An N atom (in C2H9N2Si; bonded to 2 H and N; accepting an H bond from O, donating an H bond to O) of the adsorbed product of the step O-SiMe2(NMe2)* + N2H4 → O-SiMe2(NHNH2)* + HNMe2 (earlier: SiMe2(NMe2)2 binds at O-H and loses NMe2 as HNMe2) on OH-terminated α-cristobalite SiO2(101) bearing 4.9 single Si–OH groups per square nanometer (coverage = 0.61/nm2) was studied in r2SCAN ΔSCF on r2SCAN+rVV10 geometries (remark: not checked against measurements; the product may have lower forms), where its N 1s core-electron binding energy shift (ΔCEBE) relative to N bound to 2 H and N in an isolated N2H4 molecule equals 0.02 eV, its initial-state N 1s binding energy shift with respect to N bound to 2 H and another N in gaseous N2H4 equals 1.34 eV and its N 1s BE shift due to final-state effects (ref. N bound to 2 H and N in N2H4 vapour) equals -1.32 eV.
An N atom (in AlCl2H5HfN3; bonded to H, Al and Hf; donating an H bond to N) of the adsorbed product of the step Hf-N-H* + AlCl3 → Hf-N-AlCl2* + HCl (earlier: HfCl4 binds at N-H and loses Cl as HCl, then NH3 replaces the grafted group's Cl with NH2, releasing HCl (three times)) on β-Si3N4(0001) with 6.0 NH2 and 6.0 NH per nm² (coverage 0.67 per nm²) was studied in PBEsol ΔSCF on r2SCAN+rVV10 geometries (remark: not checked against measurements; the product may have lower forms), where its ΔBE(N 1s) vs. gas-phase NH3 (reference N bonded to 3 H) equals -5.71 eV.